Simulation summary

compound, symmetry, theory, remark, total magnetic moment per atom [μ_B/atom]
monoclinic MoAl15Bi8As8, C2, r²SCAN+rVV10, the magnetic order is undecided, 0.09